Formula, Case, Theory, Remark, Hf–N bond-stretching stiffness for each of the 4 N atoms closest to Hf [eV/Å²]
wurtzite InN, "hafnium dopant on an indium site, charge +1", PBEsol, the host's gap nearly or wholly closes in this functional, 11.8